First-principles data

| Formula | Symmetry | Theory | CIE 1976 lightness | CIE a* | CIELAB b* (+ yellow, − blue) | CIELAB chroma C* |
|---|---|---|---|---|---|---|
| PdPt3Cu2 | Fddd | r²SCAN | 86 | 1 | 4 | 4 |
| Ba₃Au₂ | R-3m, No. 166 | r²SCAN+rVV10 | 86 | -2 | -1 | 3 |
| BaPdPtBi₂ | P2₁/m, No. 11 | r²SCAN+rVV10 | 70 | 10 | 5 | 11 |
| TiMoSn4 | I4/mcm | r²SCAN | 75 | 2 | 1 | 2 |
| YIr₆Ge₄ | P-6m2, No. 187 | r²SCAN | 75 | 0.00 | 1 | 1 |
| Ni₃Ge₂ | Pmma, No. 51 | r²SCAN | 77 | 1 | 11 | 11 |
| VNi₃Ga₂ | P4/mmm, No. 123 | r²SCAN | 76 | -2 | 2 | 3 |
| Y₂SnSe | I4₁/amd, No. 141 | r²SCAN+rVV10 | 69 | 0.00 | 2 | 2 |
| Y₃Mg₂AgAu₃ | Amm2, No. 38 | r²SCAN | 83 | -3 | 4 | 5 |
| VRuIr₆ | P4/mmm, No. 123 | r²SCAN | 87 | 0.00 | -1 | 1 |
| ScRhPdGa | I-4m2 | r²SCAN | 76 | 3 | 6 | 7 |
| NiPtAu | I4mm, No. 107 | r²SCAN | 85 | 0.00 | 2 | 2 |
| Y₅Cu₄Ag | P4/mmm, No. 123 | r²SCAN | 69 | 4 | 6 | 7 |
| Ca₂Zn₃Ga | Cm, No. 8 | r²SCAN | 85 | -3 | 5 | 6 |
| Sc₆Ti₇Ni₁₆ | Fm-3m, No. 225 | r²SCAN | 79 | 2 | 4 | 5 |
| La₂PtCu | Amm2, No. 38 | r²SCAN | 74 | -1 | 9 | 9 |
| Mg₃Rh₂Ga | Fd-3m, No. 227 | r²SCAN | 79 | 3 | -4 | 5 |
| TaMo | P4/nmm, No. 129 | r²SCAN | 80 | 0.00 | 1 | 1 |
| Nb4RhC2 | Cmcm | r²SCAN | 78 | 2 | 4 | 5 |
| RaNbO3 | Pm-3m | r²SCAN | 43 | 70 | 30 | 76 |
| V₄SnC₂As | P-6m2, No. 187 | r²SCAN | 76 | 0.00 | 5 | 5 |
| Ta2CuGa3 | P63/mmc | r²SCAN | 77 | -2 | 2 | 3 |
| Rh3Zn5 | Cmmm | r²SCAN | 80 | -2 | 6 | 6 |
| SrLa₆Te₈ | Fm-3m, No. 225 | r²SCAN+rVV10 | 48 | 2 | -17 | 17 |
| B8 AlP | - | r²SCAN | 74 | -4 | -3 | 5 |
| Ag₂GaAl | C2/c, No. 15 | r²SCAN | 88 | 0.00 | -1 | 1 |
| MoGe₂ | P6₂22, No. 180 | r²SCAN | 80 | -2 | 3 | 4 |
| Y3GaS2 | Immm | r²SCAN | 69 | 1 | 6 | 6 |
| TiVCo₂ | P4/mmm, No. 123 | r²SCAN | 78 | -1 | -3 | 3 |
| Ag15InSn4 | P4/mmm | r²SCAN | 87 | 10 | 7 | 12 |
| UPuFeRu | F-43m, No. 216 | r²SCAN | 86 | -1 | 3 | 3 |
| Ca₃Ir₈B₆ | Fmmm, No. 69 | r²SCAN | 74 | 2 | 4 | 4 |